DFT results

Task: estimate the r2SCAN result for Sc2NiRh intermetallic (space group Fm-3m, #225) (remark: metallic, and in good metals electrons carry most of the heat).
Answer: bulk-to-shear modulus ratio 3.17, longitudinal speed of sound 5.39 km s⁻¹, v_t 2.54 km s⁻¹, mean sound speed 2.86 km s⁻¹, Θ_D 337 K and lower limit of lattice thermal conductivity 0.91 W m-1 K-1

Task: estimate the r2SCAN result for PdPtZn intermetallic (space group Pm, #6) (remark: metallic, and in good metals electrons carry most of the heat).
Answer: bulk-to-shear modulus ratio 3.01, longitudinal speed of sound 4.47 km s⁻¹, v_t 2.14 km s⁻¹, mean sound speed 2.41 km s⁻¹, Θ_D 295 K and lower limit of lattice thermal conductivity 0.82 W m-1 K-1

Task: estimate the r2SCAN result for TiCoZnAl intermetallic (space group F-43m, #216) (remark: metallic, and in good metals electrons carry most of the heat).
Answer: bulk-to-shear modulus ratio 2.04, longitudinal speed of sound 6.09 km s⁻¹, v_t 3.32 km s⁻¹, mean sound speed 3.70 km s⁻¹, Θ_D 465 K and lower limit of lattice thermal conductivity 1.3 W m-1 K-1

Q: What does r2SCAN+U give for the strontium vanadium oxide Sr8V6O19 (space group C2, #5)?
A: The bulk-to-shear modulus ratio is 1.75, the longitudinal speed of sound is 6.94 km s⁻¹, the v_t is 3.95 km s⁻¹, the mean sound speed is 4.39 km s⁻¹, the Θ_D is 559 K and the lower limit of lattice thermal conductivity is 1.5 W m-1 K-1.